r2SCAN meta-GGA predicts that Na3Sc3RhO8 (R-3m, No. 166) has an electron mass m* in the basal (ab) plane of 2.4 m₀.